Computed values

At the r2SCAN+rVV10 level, Rb4H2IBr in P2/m shows an electric field gradient Vzz at I of 5.60 ×10²¹ V/m², a ηQ(I) of 0.33, an I NQCC (absolute value) of 93.2 MHz, a highest ν_NQR(I) of 27.4 MHz, an electric field gradient Vzz at Br of 3.95 ×10²¹ V/m² and a ηQ(Br) of 0.28.